Simulation summary

NiSi (space group Pnma, no. 62), chemical (antisite) disorder, S_LRO = 0.75, versus 1 for the ordered crystal and 0 for random site occupancy, static ions, orientational average by LDA + Kubo-Greenwood on PBEsol geometries (remark: not checked against measurements; the lattice partly rebuilt itself on relaxing; a cell changed shape, which a film might not allow; not fully relaxed) → residual resistivity 102 μΩ cm
MFM capacitor at V = 0 (film: Pca21 Hf0.5Zr0.5O2 (001), both electrodes: TiN (111) with Ti termination), 8 cation planes thick, ordered alloy, rock-salt TiN strained to fit the film, abrupt single-domain model, polarization counted from cubic fluorite, with Ti in place of all the outermost cations at its top interface, polarized away from the top interface by r2SCAN+rVV10 (remark: not checked against measurements; the film became distorted at an interface) → out-of-plane electric field in the film (negative if it opposes the polarization) -4.6 MV/cm
a free-standing (100) film of 4 cation layers cut from polar orthorhombic (Pca21) Hf0.5Zr0.5O2, polar axis c, Hf and Zr in alternate planes, with 2 H2O taken up on each face per 26 Å² cell by r2SCAN+rVV10 (remark: not checked against measurements) → mean bond length of H2O bound to 1 cation (at the polarization's negative face) 2.34 Å, mean Bader charge of H2O bound to 1 cation (at the polarization's negative face) 0.01 e
unsupported (10-10) nanosheet of 6 cation layers taken from the wurtzite polymorph of ZnO (P6_3mc), adsorbate-free (2 × 1) surface unit cell by r2SCAN+rVV10 (remark: not checked against measurements) → effective coordination number in cation layer 1 (counted from the surface, mean of both faces) 3.4, effective coordination number in cation layer 2 (counted from the surface, mean of both faces) 4.0, effective coordination number in cation layer 3 (counted from the surface, mean of both faces) 4.0
non-polar orthorhombic HfO2 (space group Pbcn) doped with 6.25 cat.% B and charge-balanced by oxygen vacancies on 1.56% of oxygen sites, fully relaxed, single Hf30B2O63 SQS by r2SCAN+rVV10 → effective coordination number of B 3.0, mean bond length of B 1.405 Å, effective coordination number of Hf 5.6, mean bond length of Hf 2.072 Å, effective coordination number of O 2.7, mean bond length of O 2.004 Å
Cu (space group Fm-3m, no. 225), substitutional Ru-F pair (both on Cu sites), 108-atom host supercell by r²SCAN (remark: this method missed its lab check on indium's pairs in Cu and Ag) → binding energy (of the most stable configuration found, positive if they attract) 0.036 eV
zinc substituting for aluminum near the interface of amorphous Al2O3 on amorphous InGaZn4O7, 2.1 Å into the amorphous Al2O3 from interface 1, at a site bonded to 4 O, Fermi level at the VBM of amorphous InGaZn4O7, against hcp Zn and fcc Al by r²SCAN (remark: one site in one model; not checked against measurements) → formation energy (charge -1) 5.46 eV
N in place of one Ru atom in the top plane of the Ru(10-10) surface, N relaxes off the site by r2SCAN+rVV10 on rescaled rev-vdW-DF2 geometries (remark: the same calculation in rev-vdW-DF2 missed its lab check on pure metals; metastable, as the impurity lies lower away from the site) → substitution energy (N taken from gaseous NH3 minus 3/2 H2, Ru returned to solid Ru) 1.66 eV, segregation energy (from the like site 4.6 Å deep, negative if this site is favored) -2.61 eV